Simulation summary

LAK run on Ga2AlPSb2 [Imm2] (remark: doubtful: it includes the strain energy of another functional's geometry) finished: formation energy = -0.35 eV/atom
GGA-PBEsol run on NbInSn [Cmcm] finished: bulk modulus = 116 GPa
GGA-PBEsol run on Sr2CaRuO6 [I4/m] finished: magnetic moment = 0.20 μB/atom
r²SCAN run on GaAl2N3 [P3m1], +2% biaxial strain parallel to (0001) finished: strain normal to the (0001) plane = -0.729 %
HSE run on SrErIr4 [F-43m] finished: calculated band gap = 0.00 eV
AM05 run on ZrTiV2N2 [Pm] finished: density of states within about 0.2 eV of the Fermi level = 0.561 states/eV per atom
PET-MAD-S 1.6 (machine-learned potential) run on Cd5HgS4Te2 [P1] finished: formation energy = -0.63 eV/atom
optPBE-vdW run on SrCd2TeO6 [R-3] (remark: without LO-TO splitting) finished: highest zone-center phonon = 662 cm-1
r²SCAN run on Cu2CdSiSeTe3 [Cm], under uniaxial strain of -1% in the [100] direction finished: energy relative to the unstrained cell = 0.553 meV/atom, uniaxial stress, positive in tension = -0.666 GPa
rVV10 run on VHfS4 [P-6m2] finished: magnetic moment = 0.15 μB/atom
HSE06+D3(BJ) run on Bi4Te4SeS [P2/m] finished: volume = 30.1 Å³/atom
r²SCAN run on Ca4CoCuAg2N2 [I4/mmm], at the lattice parameters of Sr4CoCuAg2N2 finished: mean distance to the nearest neighbour = 2.464 Å, mean distance from the Ca site to its 2 nearest neighbours = 2.708 Å